Calculated properties

crystal & space group & case & method & remark & result \\
\hline
(101)-oriented PtCr surface & P4/mmm & 8.7 Å thick layer & PBEsol & not the ground state; doubtful: the cells may be in different spin or electronic states, so their differences needn't come from the stated change & nearest-neighbor distance averaged over all atoms 2.561 Å; separation of the closest pair of atoms 2.531 Å \\
gadolinium sesquitelluride (Gd$_2$Te$_3$) & Pnma & (001) surface plane, 11.6 Å thick layer & PBEsol & - & nearest-neighbor distance averaged over all atoms 2.993 Å; slab thickness d between the centres of the outermost atoms 10.77 Å; separation of the closest pair of atoms 2.889 Å \\
(11$\bar{2}$0)-oriented ZnHg$_2$Se$_3$ surface & P3m1 & 4.2 Å thick layer & r²SCAN & - & nearest-neighbor distance averaged over all atoms 2.487 Å; slab thickness d between the centres of the outermost atoms 2.743 Å; separation of the closest pair of atoms 2.372 Å \\
(110)-oriented InV$_2$ surface & I4/mmm & 6.7 Å thick layer & r²SCAN & - & nearest-neighbor distance averaged over all atoms 2.495 Å; slab thickness d between the centres of the outermost atoms 5.031 Å; separation of the closest pair of atoms 2.329 Å \\
(110)-oriented AgYBaSe$_3$ surface & Cmcm & 12.1 Å thick layer & HSE06 & - & nearest-neighbor distance averaged over all atoms 2.737 Å; slab thickness d between the centres of the outermost atoms 11.84 Å; separation of the closest pair of atoms 2.572 Å \\
silver nickel oxide (AgNiO$_2$) & - & (001) slab, about 7 Å thick, orientation given in the ordered crystal's axes, with gold in place of the outermost silver & PBEsol & - & nearest-neighbor distance averaged over all atoms 1.899 Å; vertical height h between the lowest and highest atoms 5.835 Å; shortest interatomic distance between a substituted site and the remainder of the film 2.054 Å \\
ordered LaP$_{0.8}$As$_{0.2}$ & - & (001) slab, around 11 Å thick, {110} surface in the parent cubic setting, substitutional Nd on the outermost La sites & PBEsol & - & nearest-neighbor distance averaged over all atoms 2.880 Å; vertical height h between the lowest and highest atoms 8.301 Å; shortest interatomic distance between a substituted site and the remainder of the film 2.824 Å \\
(010)-oriented ordered In$_{0.5}$Al$_{0.5}$P$_{0.5}$Sb$_{0.5}$ surface & Cc & 17.0 Å thick layer & HSE06 & - & nearest-neighbor distance averaged over all atoms 2.491 Å; slab thickness d between the centres of the outermost atoms 15.72 Å; separation of the closest pair of atoms 2.338 Å \\
(100)-oriented ordered Sc$_{0.2}$In$_{0.6}$Al$_{0.2}$N surface & Imm2 & 3.4 Å thick layer & r²SCAN & - & nearest-neighbor distance averaged over all atoms 2.006 Å; slab thickness d between the centres of the outermost atoms 2.919 Å; separation of the closest pair of atoms 1.795 Å \\
(11$\bar{2}$0)-oriented ordered Cd$_{0.6}$Hg$_{0.4}$Se surface & R3m & 6.5 Å thick layer & HSE06 & - & nearest-neighbor distance averaged over all atoms 2.607 Å; slab thickness d between the centres of the outermost atoms 4.709 Å; separation of the closest pair of atoms 2.580 Å \\
Cs2TcBr6 & Fm-3m & (111) surface, 12.1 Å film & r²SCAN & - & nearest-neighbor distance averaged over all atoms 2.789 Å; slab thickness d between the centres of the outermost atoms 9.092 Å; separation of the closest pair of atoms 2.514 Å \\
KPbBi & P63mc & (11-20) surface, 9.3 Å film & r²SCAN & - & nearest-neighbor distance averaged over all atoms 3.183 Å; slab thickness d between the centres of the outermost atoms 8.413 Å; separation of the closest pair of atoms 3.016 Å \\